When CrTiTaO6 in P42nm, tetragonal (gap: HSE06, wavelength: 290, period: 80, width: 24, height: 119) is calculated with r²SCAN+U with the gap of HSE06, with independent particles, the index of refraction of the film at 290 nm is 2.85 and the film extinction coefficient at 290 nm is 0.38.